formula; space group; system; experiment; method; remark; mean electron mass [m_e]
Pb2TiSnO6; #123; -; -; GGA-PBE; doubtful; 0.73
ordered MoSe1.5Te0.5; #44; +3% isotropic strain within the (010) plane; -; r2SCAN+rVV10; -; 0.62
ZrSiO4 (zirconium orthosilicate); #216; -; -; LDA; -; 0.55
SrZrO2Te; P4/mmm; -; -; LDA (VWN); -; 0.28
CsGeI2Br; #47; -1% isotropic strain within the (001) plane; -; r²SCAN; doubtful; 0.20
ordered Ge0.125Si0.875C; #160; -2% strain applied along the [0001] axis; -; GGA-PBE; -; 0.44
ordered Ga0.2Al0.8As; #8; -1% strain applied along the [001] axis; -; GGA-PBEsol; doubtful; 0.32
schiavinatoite (BNbO4); -; sheared by +4.5% between the [110] and [001] axes; -; GGA-PBE; doubtful; 7.62
In5GaAl2N8; Cm; -3.6% biaxial strain in the (001) plane, other dimensions held; -; GGA-PBEsol; -; 0.12
NaLaTiO4; I4mm; -; -; GGA-PBEsol; doubtful; 0.69
Ga5AlPAs5; P3m1; +1.5% uniaxial strain along [1-100], other dimensions held; -; GGA-PBE; -; 0.04
ordered Ga0.5Al0.5Sb0.25As0.75; #8; -; -; PBE+D3(BJ); -; 0.06
PbSrHf2O6; Fm-3m; -; -; GGA-PBEsol; -; 0.36
TlBr (thallium(I) bromide); #221; in the unit cell of TlCl; unstrained TlBr (CsCl structure, Pm-3m): electron mass 0.525 m_e (polaron mass, R point); GGA-PBE; -; 0.18
ordered Cr2S1.5Se1.5; #146; +0.8% strain applied along the [0001] axis; -; r²SCAN; doubtful; 0.39
ZrSi5N8; #82; -; -; GFN1-xTB (tight binding); -; 4.13
Zn2STe; P3m1; -2.25% biaxial strain in the (11-20) plane, other dimensions held; -; PBE+D3(BJ); -; 0.16
CdSnO2; #129; at 1.5 gigapascals; -; rVV10; -; 0.60
MgZr2O5; Cmcm; -; -; GGA-PBEsol; -; 1.47
Pb3SnTi2O9; #8; +1% axial strain along [010] at fixed cross-section; -; r2SCAN+SOC; doubtful; 1.42
ordered InAl0.5Ga0.5O3; #146; -; -; GGA-PBE; -; 0.22
CdZn6O7; #12; -; -; GGA-PBE; -; 0.15
TiSi3O8; #166; -; -; GGA-PBEsol; -; 3.97
InGa4AlN6; #156; -2% strain applied along the [0001] axis; -; GGA-PBEsol; -; 0.17
ordered In0.5Ga0.5Se0.5Te0.5; #156; -; -; PBE+D3(BJ); -; 0.07
Sc3InAl2N6; #156; -; -; GGA-PBE; -; 0.42
ZrGeO4 (zirconium germanate); #115; -; -; PW91; -; 0.25
TiO2 (titania); #227; +2.4% isotropic strain within the (001) plane; unstrained TiO2 (anatase, I41/amd): electron mass 1 m_e (single crystal); GFN1-xTB (tight binding); -; 1.83
InGa2AlO6; R3; -; -; r²SCAN; -; 0.27
In3Al5N8; P3m1; -; -; GGA-PBEsol; -; 0.19
TaSbO5; Pmmm; -; -; GGA-PBEsol; -; 0.41
CsCl-type TlI; Pm-3m; -; -; GGA-PBE; -; 0.31